compound & symmetry & system & theory & conduction-band effective mass [m₀] \\
\hline
Zn$_3$Be$_3$S$_4$Se$_2$ & Cm & +0.5% uniaxial strain along [001] & PBEsol & 0.21 \\